Computed values

r2SCAN with the gap of HSE06, with independent particles run on 1:2 ordered perovskite barium magnesium tantalate finished: maximum principal index of refraction at λ = 450 nm = 2.12
r2SCAN+rVV10, with independent particles run on TaBO4 (I41/amd), gap: own, wavelength: 450, height: 90 finished: maximum principal index of refraction at λ = 450 nm = 2.34
r2SCAN with the gap of HSE06, with independent particles run on tetragonal strontium bismuth tantalate finished: maximum principal index of refraction at λ = 450 nm = 2.38
r2SCAN with the gap of HSE06, with independent particles run on Ba3MgNb2O9 (P-3m1) finished: maximum principal index of refraction at λ = 450 nm = 2.21
r2SCAN with the gap of HSE06, with independent particles run on yttrium heptatantalate (P-6c2, hexagonal) finished: maximum principal index of refraction at λ = 450 nm = 2.30
r2SCAN with the gap of HSE06, with independent particles run on Mg3WO6 (P21/c, monoclinic) finished: maximum principal index of refraction at λ = 450 nm = 2.20
r2SCAN with the gap of HSE06, with independent particles run on HfGeO4 (I41/a) finished: maximum principal index of refraction at λ = 450 nm = 2.06
r2SCAN with the gap of HSE06, with independent particles run on cubic SZO (Pm-3m, cubic) finished: maximum principal index of refraction at λ = 450 nm = 2.03
r2SCAN with the gap of HSE06, with independent particles run on monoclinic AlNbO4 (C2/m) finished: maximum principal index of refraction at λ = 450 nm = 2.10
r2SCAN with the gap of G0W0 from r2SCAN, with independent particles run on CsSnS3 (P-1), gap: G0W0, wavelength: 450, height: 90 finished: maximum principal index of refraction at λ = 450 nm = 2.29
r2SCAN with the gap of HSE06, with independent particles run on NaBi5Ta4O18 (Cm, monoclinic) finished: maximum principal index of refraction at λ = 450 nm = 2.41